Computed values

Sn on W's site beside a vacancy of Se in free-standing monolayer 2H-WSe2 by r2SCAN+rVV10 (remark: a lower bound, as the guest's own compounds aren't counted; not checked against measurements) => formation energy of the neutral defect (W-rich, Sn from α-Sn) 5.02 eV, formation energy of the neutral defect (Se-rich, Sn from α-Sn) 4.21 eV